DFT results

1. NiPdSeTe (P3m1, No. 156): DFT (PBE) (remark: without LO-TO splitting) highest zone-center phonon 188 cm-1
2. YScInN3 (Imm2): DFT (PBEsol) shear modulus (Hill average) 105.6 GPa, Young's modulus (Hill average) 265.5 GPa, Poisson's ratio (Hill average) 0.257, longitudinal speed of sound in a polycrystal 7.143 km/s, transverse speed of sound in a polycrystal 4.086 km/s
3. HfZrTi2O8 (Imm2): DFT (PBE) density 5.794 g/cm³, mean distance to the nearest neighbour 1.983 Å, lattice constant a 6.737 Å, lattice constant b 6.752 Å, lattice constant c 6.218 Å, mean distance from Zr to its 6 nearest neighbours 2.100 Å
4. Ge4SSeTe2 (Pm, No. 6), neutral Ge vacancy (next to 1 Se and 2 Te), 32-atom host supercell, chemical potentials taken from the elemental phases: PET-OMat-S (machine-learned potential) (remark: doubtful: it includes the strain energy of another functional's geometry) formation energy 0.68 eV
5. GeBi2Sb2S7 (P3m1, No. 156), neutral antisite Ge on the S sublattice (site 7 of 7), 36-site supercell: HSE06 hybrid DFT calculated gap between filled and empty levels 0.144 eV
6. SnPbSe2 (P4/nmm, No. 129), neutral antisite Sn on the Pb sublattice, 32-atom host supercell, chemical potentials taken from the elemental phases: SevenNet-l3i5 (machine-learned potential) formation energy 0.27 eV
7. GaAlInSbAs2 (C2, No. 5): r2SCAN meta-GGA hole mass (harmonic mean over directions) 0.114 m_e, energy of mixing from InAl2SbAs2 and InGa2SbAs2 in the Imm2 structure 2.035 meV/atom
8. Sb8Se6Te3S3, isolated sheet: HSE06 hybrid DFT (remark: doubtful: it includes the strain energy of another functional's geometry) energy of mixing from Sb4Se3Te3 and Sb4Se3S3 as such sheets 2.797 meV/atom
9. Nb2TaN3 (R32, No. 155): PET-MAD-S 1.6 (machine-learned potential) volume 10.9 Å³/atom
10. ZnHgTe2 (P3m1, No. 156), (11-20) facet, 4.4 Å slab: DFT (PBEsol) calculated band gap 2.07 eV
11. PbSnI4 (P2/m): PBE+D3(BJ) volume 40.9 Å³/atom
12. CrSBr (Pmmn), sheet, 1 layer: r2SCAN+rVV10 mean distance to the nearest neighbour 2.427 Å, height between the outermost atoms 5.607 Å, lattice constant a 3.519 Å, lattice constant b 4.736 Å
13. WMo3S5Se3 (Cm): HSE06@PBE calculated widest gap near the Fermi level 1.250 eV, calculated gap between filled and empty levels 1.250 eV
14. MoWO6 (P4mm, No. 99), neutral Mo vacancy, 32-atom host supercell, chemical potentials taken from the elemental phases: DFT (PBEsol) (remark: doubtful) formation energy 17.69 eV
15. Ga6InAlN8 (Cm, No. 8): PET-MAD-S 1.6+D3(BJ) (machine-learned potential) energy of mixing from InGa3N4 and AlGa3N4 in the Cm structure 4.984 meV/atom
16. AlTiNi2 (Fm-3m, No. 225), neutral Ti vacancy, 32-atom host supercell, chemical potentials taken from the elemental phases: DFT (PBEsol) formation energy 2.86 eV